According to DFT (PBEsol), the (11-20) ordered AlP0.5Sb0.5 surface (R3m, #160) (film 10.3 angstroms in thickness) has an E_surf of 0.61 J m⁻².

According to r2SCAN+D3(BJ), the (0 0 1) Pt2Ta surface (Pnma, #62) (film 12.8 angstroms in thickness) has an E_surf of 2.76 J m⁻².

According to DFT (PBEsol), the (11-20) Al3GaInP5 surface (R3m, #160) (film 7.8 angstroms in thickness) has an EA of 4.33 eV.

According to DFT (PBEsol), a tin-for-germanium substitution in Cu2GeS3 (Imm2, #44) (on 1 of 5 sublattice sites) has an electronic DOS in a window of about ±0.4 eV centered on the Fermi energy of 0.135 states/eV per atom.

According to HSEsol, a phosphorus-for-tellurium substitution (next to 3 Ti) in MnTiTe4 (P-3m1, #164) (on 1 of 16 sublattice sites) has a total magnetization of the cell of 12.47 Bohr magnetons and a maximum site-projected spin moment of 3.978 Bohr magnetons.

According to r2SCAN meta-GGA, PdAu9Ag2 (P4/mmm) has an electronic DOS in a window of about ±0.4 eV centered on the Fermi energy of 0.276 states/eV per atom.

According to vdW-DF, a neutral vacant manganese site (next to 4 Nb and 4 Ti) in Mn3NbTi2 (P4/mmm, #123) (relative to the pure elements, supercell of 24 atoms) (remark: doubtful: it includes the strain energy of another functional's geometry) has an energy of formation of 1.89 eV.

According to DFT (PBEsol), Sn2FeZr6 (P-62m, #189) has a V/N of 20.6 Å3/atom.

According to LDA (VWN), Pt5Ag4 (I4/mmm, #139) has a calculated band gap of 0.00 eV.

According to DFT (PBEsol), an antimony-for-phosphorus substitution (site 6 of 7) in Al3In5P7As (R3m, #160) (on 1 of 28 sublattice sites) has a ΔE_sub of 0.88 eV.

According to MS0, the (10-10) Cd2MgSe3 surface (P-3m1, #164) (film 10.3 angstroms in thickness) (remark: doubtful: this method may have relaxed the cell to another structure than the given one) has an ionization potential (IP) of 5.15 eV.

At the r2SCAN meta-GGA level, Nb substituting for Zr in a sheet of Hf2ZrS4Se2 (1 in 4) shows a ΔE_sub of 2.40 eV.